compound & space group & experiment & functional & remark & result \\
\hline
NdSbO$_{4}$ & P2$_{1}$/c, #14 & - & r2SCAN & - & electronic contribution to the dielectric constant 4.14; ionic contribution to the dielectric constant 10.8; refractive index (RI) 2.03; birefringence Δn 0.058; reflectivity below the band gap 0.116; electronic contribution to the polarizability 9.76 Å³ per formula unit \\
BaPb$_{2}$BrF$_{5}$ & P4/nmm, #129 & - & r2SCAN & - & electronic contribution to the dielectric constant 3.53; ionic contribution to the dielectric constant 18.6; refractive index (RI) 1.88; birefringence Δn 0.086; reflectivity below the band gap 0.093; electronic contribution to the polarizability 18.8 Å³ per formula unit \\
theophrastite (Ni(OH)$_{2}$) & - & refractive index 1.759 (at 589 nm, along c) & HSE06 & - & electronic contribution to the dielectric constant 3.16; refractive index (RI) 1.78; birefringence Δn 0.044; reflectivity below the band gap 0.079; electronic contribution to the polarizability 3.78 Å³ per formula unit \\
Nb2Ni3S8 & Pbam & - & r2SCAN & - & electronic contribution to the dielectric constant 14.0; ionic contribution to the dielectric constant 1.58; refractive index (RI) 3.74; birefringence Δn 0.608; reflectivity below the band gap 0.335; electronic contribution to the polarizability 47.7 Å³ per formula unit \\
Ba$_{3}$SrNb$_{2}$O$_{9}$ & P$\bar{3}$m1, #164 & - & HSE06 & - & electronic contribution to the dielectric constant 4.01; refractive index (RI) 2.00; birefringence Δn 0.079; reflectivity below the band gap 0.111; electronic contribution to the polarizability 28.1 Å³ per formula unit \\
Ca$_{2}$Cu(PO$_{4}$)$_{2}$ & P$\bar{1}$, #2 & - & HSE06 & - & electronic contribution to the dielectric constant 2.69; refractive index (RI) 1.64; birefringence Δn 0.085; reflectivity below the band gap 0.059; electronic contribution to the polarizability 14.5 Å³ per formula unit \\
zinc blende CdTe & - & electronic permittivity 7.3 (single crystal, 293 K, polished on cloth, infrared reflectivity), refractive index 2.6 (at 10000 nm) & HSE06 & - & electronic contribution to the dielectric constant 7.04; refractive index (RI) 2.65; birefringence Δn 0.000; reflectivity below the band gap 0.205; electronic contribution to the polarizability 11.1 Å³ per formula unit \\
Gd(IO$_{3}$)$_{3}$ & P2$_{1}$/c, #14 & - & r2SCAN and HSE06 & - & electronic contribution to the dielectric constant 3.49; ionic contribution to the dielectric constant 5.49; refractive index (RI) 1.87; birefringence Δn 0.075; reflectivity below the band gap 0.092; electronic contribution to the polarizability 22.1 Å³ per formula unit \\
SrNbSbO$_{6}$ & P$\bar{3}$1c, #163 & - & r2SCAN & - & electronic contribution to the dielectric constant 3.73; ionic contribution to the dielectric constant 10.6; refractive index (RI) 1.93; birefringence Δn 0.299; reflectivity below the band gap 0.101; electronic contribution to the polarizability 14.9 Å³ per formula unit \\
GaAl(BO$_{3}$)$_{2}$ & R$\bar{3}$, #148 & - & r2SCAN & - & electronic contribution to the dielectric constant 3.25; ionic contribution to the dielectric constant 5.76; refractive index (RI) 1.80; birefringence Δn 0.084; reflectivity below the band gap 0.082; electronic contribution to the polarizability 8.42 Å³ per formula unit \\
IrPSe & Pca2$_{1}$, #29 & - & HSE06 & - & electronic contribution to the dielectric constant 13.0; refractive index (RI) 3.60; birefringence Δn 0.062; reflectivity below the band gap 0.320; electronic contribution to the polarizability 9.48 Å³ per formula unit \\
Y$_{4}$Se$_{7}$S & P1, #1 & - & HSE06 & - & electronic contribution to the dielectric constant 12.4; refractive index (RI) 3.52; birefringence Δn 1.242; reflectivity below the band gap 0.310; electronic contribution to the polarizability 51.8 Å³ per formula unit \\
NaGa(NH$_{2}$)$_{4}$ & P2$_{1}$/c, #14 & - & HSE06 & - & electronic contribution to the dielectric constant 2.46; refractive index (RI) 1.57; birefringence Δn 0.028; reflectivity below the band gap 0.049; electronic contribution to the polarizability 10.5 Å³ per formula unit \\
K$_{2}$PbBe$_{2}$F$_{8}$ & R$\bar{3}$m, #166 & - & r2SCAN & has imaginary modes & electronic contribution to the dielectric constant 2.30; refractive index (RI) 1.52; birefringence Δn 0.005; reflectivity below the band gap 0.042; electronic contribution to the polarizability 12.4 Å³ per formula unit; highest polar longitudinal optical phonon frequency 890 cm-1 \\
Ba$_{2}$V$_{2}$O$_{7}$ & C2/m, #12 & - & HSE06 & - & electronic contribution to the dielectric constant 3.17; refractive index (RI) 1.78; birefringence Δn 0.032; reflectivity below the band gap 0.079; electronic contribution to the polarizability 20.2 Å³ per formula unit \\
Lu$_{6}$IrO$_{12}$ & R$\bar{3}$, #148 & - & r2SCAN and HSE06 & - & electronic contribution to the dielectric constant 4.86; ionic contribution to the dielectric constant 14.5; refractive index (RI) 2.21; birefringence Δn 0.062; reflectivity below the band gap 0.141; electronic contribution to the polarizability 32.5 Å³ per formula unit \\
MgHfMoO$_{6}$ & P4$_{2}$nm, #102 & - & HSE06 & - & electronic contribution to the dielectric constant 4.89; refractive index (RI) 2.21; birefringence Δn 0.070; reflectivity below the band gap 0.142; electronic contribution to the polarizability 13.9 Å³ per formula unit \\
Sc$_{2}$Se$_{3}$ & P$\bar{3}$1c, #163 & - & HSE06 & - & electronic contribution to the dielectric constant 7.46; refractive index (RI) 2.73; birefringence Δn 0.102; reflectivity below the band gap 0.215; electronic contribution to the polarizability 20.1 Å³ per formula unit \\
AgGaSeS & I2$_{1}$2$_{1}$2$_{1}$, #24 & - & r2SCAN & - & electronic contribution to the dielectric constant 6.93; ionic contribution to the dielectric constant 3.12; refractive index (RI) 2.63; birefringence Δn 0.053; reflectivity below the band gap 0.202; electronic contribution to the polarizability 14.6 Å³ per formula unit \\
CrSnF4 & C2/c & - & HSE06 & - & electronic contribution to the dielectric constant 3.01; refractive index (RI) 1.74; birefringence Δn 0.039; reflectivity below the band gap 0.072; electronic contribution to the polarizability 8.41 Å³ per formula unit \\
rutile FeF$_{2}$ & P4$_{2}$/mnm, #136 & refractive index 1.528 (at 589 nm, along c) & HSE06 & - & electronic contribution to the dielectric constant 2.39; refractive index (RI) 1.55; birefringence Δn 0.006; reflectivity below the band gap 0.046; electronic contribution to the polarizability 2.78 Å³ per formula unit \\
RuSe$_{2}$ & Pa$\bar{3}$, #205 & - & r2SCAN & - & electronic contribution to the dielectric constant 16.4; ionic contribution to the dielectric constant 4.38; refractive index (RI) 4.05; birefringence Δn 0.000; reflectivity below the band gap 0.364; electronic contribution to the polarizability 10.6 Å³ per formula unit \\
TlYTe$_{2}$ & R$\bar{3}$m, #166 & - & r2SCAN and r2SCAN+rVV10 & - & electronic contribution to the dielectric constant 8.89; ionic contribution to the dielectric constant 10.8; refractive index (RI) 2.98; birefringence Δn 0.095; reflectivity below the band gap 0.248; electronic contribution to the polarizability 23.6 Å³ per formula unit \\
olivine-type NaTmGeO$_{4}$ & - & - & HSE06 & - & electronic contribution to the dielectric constant 2.95; refractive index (RI) 1.72; birefringence Δn 0.034; reflectivity below the band gap 0.070; electronic contribution to the polarizability 8.80 Å³ per formula unit \\